{"compound": "gas-phase reaction Ni(MeCp)2 + H2 → Ni(MeCp)H + MeCpH", "method": "CCSD(T)//PBE0-D3(BJ)", "remark": "not checked against measurements; a large T1 diagnostic; the program warned about an electronic state", "reaction enthalpy ΔHr at T = 298 K [kJ/mol]": 193.9}
{"compound": "gas-phase abstraction WH2Cp2 + OH → WHCp2 + H2O", "method": "PBE0-D3(BJ)//ωB97X-D3(BJ)", "remark": "the same calculation in ωB97M-V missed its lab check on transition metals' reaction enthalpies; strong spin-orbit coupling is left out", "enthalpy change of the reaction at 298 K [kJ/mol]": -181.9}
{"compound": "gas-phase reaction Ru(PhEt)(chd) → Ru(PhEt) + chd", "system": "PhEt: ethylbenzene, chd: 1,3-cyclohexadiene", "method": "PBE0-D3(BJ)", "remark": "not checked against measurements", "reaction enthalpy ΔrH at T = 298 K [kJ/mol]": 346.3, "molar reaction entropy at 298 K, 1 bar [J/(mol K)]": 216}
{"compound": "the gas-phase reaction CH2CHNH2 → CH2CNH + H2", "method": "RPBE//PBE0-D3(BJ)", "remark": "not checked against measurements", "reaction enthalpy ΔrH at T = 298 K [kJ/mol]": 103.4}
{"compound": "the gas-phase reaction Al(N(CH3)2)Br2 → AlBr2 + N(CH3)2", "method": "ωB97M-V//PBE0-D3(BJ)", "remark": "not checked against measurements", "reaction enthalpy ΔrH at T = 298 K [kJ/mol]": 387.0}
{"compound": "gas-phase reaction PH2(NHtBu) → PH + tBuNH2", "method": "ωB97M(2)//PBE0-D3(BJ)", "remark": "not checked against measurements", "reaction enthalpy ΔHr at T = 298 K [kJ/mol]": 206.3}
{"compound": "gas-phase reaction Rh(acac)3 + NH3 → Rh(NH2)(acac)2 + Hacac", "system": "acac: acetylacetonato", "method": "r2SCAN-D4//PBE0-D3(BJ)", "remark": "not checked against measurements", "reaction enthalpy ΔHr at T = 298 K [kJ/mol]": 152.4}
{"compound": "gas-phase reaction MoOF4 + cyclo[OSiH2OSiH2OSiH2] → MoO(OSiH2OSiH2OSiH2F)F3", "system": "second reactant: a molecular model of a siloxane ring of three Si; surface modeled: silica", "method": "ωB97M-V//ωB97X-D3(BJ)", "remark": "not checked against measurements; the new group bends back onto the metal, which a surface may not allow", "enthalpy change of the reaction at 298 K [kJ/mol]": -84.1, "ΔG of reaction at 100 °C and 1 bar [kJ/mol]": -26.6, "ΔG of reaction at 200 °C and 1 bar [kJ/mol]": -10.8, "ΔG of reaction at 300 °C and 1 bar [kJ/mol]": 4.8, "ΔG of reaction at 400 °C and 1 bar [kJ/mol]": 20.2}
{"compound": "bimolecular gas-phase exchange TaCl₅ + AlH(CH₃)₂ → TaHCl₄ + Al(CH₃)₂Cl", "method": "ωB97M-V//ωB97X-D3(BJ)", "remark": "not checked against measurements", "enthalpy change of the reaction at 298 K [kJ/mol]": -56.1, "ΔG of reaction at 100 °C and 1 bar [kJ/mol]": -61.7, "ΔG of reaction at 200 °C and 1 bar [kJ/mol]": -63.3, "ΔG of reaction at 300 °C and 1 bar [kJ/mol]": -64.8, "ΔG of reaction at 400 °C and 1 bar [kJ/mol]": -66.4}
{"compound": "gas-phase reaction Al(CH3CH(CH2)CH3)2(MeCp) → Al(CH3CH(CH2)CH3)(MeCp)(CH3) + CH3CHCH2", "method": "RPBE//PBE0-D3(BJ)", "remark": "not checked against measurements", "reaction enthalpy ΔrH at T = 298 K [kJ/mol]": 36.8}
{"compound": "gas-phase protolysis WH2Cp2 + HCl → WHCp2Cl + H2", "method": "r2SCAN-D4//ωB97X-D3(BJ)", "remark": "the same calculation in ωB97M-V missed its lab check on transition metals' reaction enthalpies", "enthalpy change of the reaction at 298 K [kJ/mol]": -58.9}
{"compound": "the gas-phase reaction B(OEt)3 + HF → BF(OEt)2 + EtOH", "method": "CCSD(T)//PBE0-D3(BJ)", "remark": "not checked against measurements", "reaction enthalpy ΔHr at T = 298 K [kJ/mol]": -7.9}
{"compound": "gas-phase reaction BH2I → BH + HI", "method": "ωB97M(2)//PBE0-D3(BJ)", "remark": "not checked against measurements", "reaction enthalpy ΔHr at T = 298 K [kJ/mol]": 418.7}
{"compound": "gas-phase HCl activation by Ru(C₆H₆) through oxidative addition to yield RuH(C₆H₆)Cl", "method": "CCSD(T)//ωB97X-D3(BJ) (ωB97X-V for some structures)", "remark": "the same calculation in ωB97M-V missed its lab check on transition metals' reaction enthalpies", "enthalpy change of the reaction at 298 K [kJ/mol]": -239.6}
{"compound": "bimolecular gas-phase exchange RuCl₂(CO)₃ + BH₃ → RuHCl(CO)₃ + BH₂Cl", "method": "PBE0-D3(BJ)//ωB97X-D3(BJ)", "remark": "not checked against measurements", "enthalpy change of the reaction at 298 K [kJ/mol]": -85.7}
{"compound": "the gas-phase reaction HfCp2Cl2 + C6H5OH → Hf(OC6H5)Cp2Cl + HCl", "system": "second reactant: a molecular model of a phenolic hydroxyl; surface modeled: an oxidised carbon mask, or a resist", "method": "ωB97M-V//ωB97X-D3(BJ)", "remark": "not checked against measurements", "enthalpy change of the reaction at 298 K [kJ/mol]": 17.5, "ΔG of reaction at 100 °C and 1 bar [kJ/mol]": 31.5, "ΔG of reaction at 200 °C and 1 bar [kJ/mol]": 36.2, "ΔG of reaction at 300 °C and 1 bar [kJ/mol]": 41.0, "ΔG of reaction at 400 °C and 1 bar [kJ/mol]": 45.8}
{"compound": "addition reaction MoO₂I₂ + SiH₄ → MoO(SiH₃)(OH)I₂ in the gas phase", "method": "PBE0-D3(BJ)//ωB97X-D3(BJ)", "remark": "not checked against measurements", "enthalpy change of the reaction at 298 K [kJ/mol]": 19.9}
{"compound": "gas-phase reaction Hdmap → CH3N(CH2)CH3 + CH3CHOH", "system": "Hdmap: 1-dimethylamino-2-propanol", "method": "r2SCAN-D4//PBE0-D3(BJ)", "remark": "not checked against measurements", "reaction enthalpy ΔrH at T = 298 K [kJ/mol]": 295.9}
{"compound": "the gas-phase reaction HfCl4 + Si(OSiH3)3 → HfCl3 + SiCl(OSiH3)3", "system": "second reactant: a molecular model of an E′ centre, which is a threefold Si with an unpaired electron; surface modeled: silica", "method": "PW6B95-D3(BJ)//ωB97X-D3(BJ)", "remark": "not checked against measurements; strong spin-orbit coupling is left out", "enthalpy change of the reaction at 298 K [kJ/mol]": 3.5}
{"compound": "bimolecular gas-phase exchange TaI₅ + AlH₃ → TaHI₄ + AlH₂I", "method": "PBE0-D3(BJ)//ωB97X-D3(BJ)", "remark": "not checked against measurements", "enthalpy change of the reaction at 298 K [kJ/mol]": -54.4}
{"compound": "gas-phase reaction Al(NEtMe)3 + H2S → Al(NEtMe)2(SH) + HNEtMe", "method": "ωB97M-V//PBE0-D3(BJ)", "remark": "not checked against measurements", "reaction enthalpy ΔHr at T = 298 K [kJ/mol]": -30.3, "Gibbs free energy change of the reaction at 298 K and 1 bar [kJ/mol]": -40, "Gibbs free energy change of the reaction at 500 K and 1 bar [kJ/mol]": -48, "Gibbs free energy change of the reaction at 700 K and 1 bar [kJ/mol]": -57}
{"compound": "gas-phase reaction Fe(acac)3 + HF → FeF(acac)2 + Hacac", "system": "acac: acetylacetonato", "method": "PBE0-D3(BJ)", "remark": "not checked against measurements; a ground state's spin is unsure", "reaction enthalpy ΔHr at T = 298 K [kJ/mol]": 4.1, "ΔS of reaction at T = 298 K and p = 1 bar [J/(mol K)]": 62}
{"compound": "gas-phase reaction Hf(NMe2)4 + HF → HfF(NMe2)3 + HNMe2", "method": "ωB97M(2)//PBE0-D3(BJ)", "remark": "not checked against measurements", "reaction enthalpy ΔHr at T = 298 K [kJ/mol]": -112.8}
{"compound": "formation of Sc(N(CH₃)₂)Cl₂ and SiH₃Cl from ScCl₃ and SiH₃N(CH₃)₂ by gas-phase ligand exchange", "method": "PBE0-D3(BJ)//ωB97X-D3(BJ)", "remark": "not checked against measurements", "enthalpy change of the reaction at 298 K [kJ/mol]": 35.8}